YAlSi2 (P-3m1), (10-11) surface, 10.1 Å film by vdW-DF2 -> E_vac − EF 4.06 eV